We ran r2SCAN on Ba₄Ag (Fdd2, no. 43) and found that its ΔEf is -0.10 eV/atom. We ran r²SCAN+rVV10 on Ta₂NiS₆ (C2/m, no. 12) and found that its imaginary dielectric function ε2 (interband only) at 0.5 eV is 6.1, its imaginary dielectric function ε2 (interband only) at 0.75 eV is 8.8, its imaginary dielectric function ε2 (interband only) at 1 eV is 3.5, its imaginary dielectric function ε2 (interband only) at 1.25 eV is 3.8, its imaginary dielectric function ε2 (interband only) at 1.5 eV is 4.4 and its imaginary dielectric function ε2 (interband only) at 2 eV is 6.0. When CsAu(NH₃) (C2/c, no. 15) is calculated with r2SCAN, the C11 is 23.1 GPa, the C12 is 10.4 GPa, the C13 is 10.9 GPa, the C22 is 27.2 GPa, the C23 is 8.6 GPa and the C33 is 20.6 GPa. We ran r²SCAN+rVV10 on NdH₂I (R-3m, no. 166) and found that its average Bader charge of Nd is 1.86 e, its average Bader charge of H is -0.63 e and its average Bader charge of I is -0.59 e. We ran r2SCAN on Ta₅Mo₂ (P-1, no. 2) and found that its average Bader charge of Ta is 0.17 e and its average Bader charge of Mo is -0.42 e. When La₂BiSb (R-3m, no. 166) is calculated with r²SCAN+rVV10, the λ_dip (reflectance) is 650 nm and the reflectivity at the bottom of the spectral dip is 36 %. When Zr2NiRh5 (Pbam) is calculated with r2SCAN, the λ_dip (reflectance) is 610 nm and the reflectivity at the bottom of the spectral dip is 46 %. When Ca₂CdBr₆ (C2/m, no. 12) is calculated with r²SCAN+rVV10 shifted to the HSE06 gap, the E_onset (direct absorption, α = 1/μm) is 4.57 eV, the theoretical onset–gap separation (E_onset − E_gap) is 0.20 eV, the E_onset (direct absorption, α = 10/μm) is 5.23 eV, the α_dir(589 nm) is 0.00 per μm and the η_max of an ideal 0.5 μm thick solar cell (direct transitions only) is 0.0 %. When BiMgInBr6 (P-31c) is calculated with r²SCAN+rVV10, the electron mass m* in the basal (ab) plane is 0.83 m0 and the electron m* (∥ c) is 0.98 m0. We ran r2SCAN on MgPd2Pt (Fm-3m) and found that its color coordinate L* is 81, its a* is -5, its color parameter b* is 3 and its C* (CIELAB color) is 6. We ran r2SCAN on Sc₆Au₅Ga (Cmmm, no. 65) and found that its R(450 nm) is 36 %, its R(550 nm) is 37 %, its R(633 nm) is 46 % and its R(650 nm) is 47 %. When ZnGaAsS (R3m, no. 160) is calculated with r2SCAN, the shear modulus is 42.0 GPa, the Young modulus is 106 GPa, the Poisson's ratio ν is 0.26, the calculated density is 4.72 g cm⁻³, the bulk modulus B is 73.8 GPa and the universal elastic anisotropy index is 0.61. When Ti₆MnAl₂ (P-62m, no. 189) is calculated with r2SCAN, the average Bader charge of Ti is 0.85 e, the average Bader charge of Mn is -2.15 e and the average Bader charge of Al is -1.48 e. We ran r2SCAN on ScFe₆Ge₄ (R-3m, no. 166) and found that its volume per atom is 13.6 Å^3/atom. When Rb2TcBr5F (I4mm) is calculated with r²SCAN+rVV10, the mh (∥ ab) is 3.2 m0 and the hole mass parallel to the c-axis is 3.0 m0. We ran r2SCAN on HfMnCu4 (F-43m) and found that its free-carrier plasma energy without interband screening is 4.35 eV, its ħω of the lowest plasmon is 10.39 eV, its negative of the ratio of the real to the imaginary part of the permittivity at 633 nm is 0.21, its percentage of solar radiation absorbed by an opaque slab is 41 %, its light transmittance τv of a 10 nm layer is 24 % and its average imaginary part of the interband relative permittivity (800–2500 nm) is 34. When Ba₂PdZrO₆ (Fm-3m, no. 225) is calculated with r²SCAN shifted to the HSE06 gap, the refractive index n (λ → ∞) is 2.35, the ion-clamped dielectric constant is 5.52, the index of refraction n for 589 nm light is 2.48, the constringence is 12, the E_onset (direct absorption, α = 1/μm) is 2.95 eV and the theoretical onset–gap separation (E_onset − E_gap) is 0.14 eV. When Ca₁₀(AsO₄)₆Se (P-3, no. 147) is calculated with r2SCAN, the K0 is 83 GPa. We ran r²SCAN+rVV10 on FeTaTe₄ (Pmn2₁, no. 31) and found that its unsigned on-site spin magnetic moment (Fe, w/ SOC) is 1.93 μB and its unsigned on-site spin magnetic moment (Ta, w/ SOC) is 0.17 μB. We ran r2SCAN on Mn₇SnN₂ (P4/mmm, no. 123) and found that its volume per atom is 13.1 Å^3/atom. When the 99Ru Mössbauer parameters of LuRuB₄ (Pbam, no. 55) is calculated with r2SCAN, the Ru isomer shift relative to Ru metal is -0.23 mm/s, the eQV_zz(Ru) is 0.38 mm/s, the electric field gradient Vzz at Ru is 4.95 ×10²¹ V/m² and the (Vxx − Vyy)/Vzz at the Ru site is 0.55. We ran r²SCAN+rVV10 on Ta₃SeBr₄Cl₃ (P3m1, no. 156) and found that its shortest Ta–Cl distance is 2.42 Å, its shortest Ta–Se distance is 2.51 Å and its shortest Ta–Br distance is 2.66 Å. When Cu₃Ir₄O₁₂ (Im-3, no. 204) is calculated with r²SCAN+U, the magnitude of the O quadrupole coupling constant is 5.55 MHz and the highest zero-field quadrupole resonance frequency of the O nuclei is 1.55 MHz. We ran r2SCAN on Rh4Pt (Immm) and found that its Rh 4d PDOS at EF (states/eV/Rh atom) is 1.37 and its Pt 5d PDOS at EF (states/eV/Pt atom) is 1.02.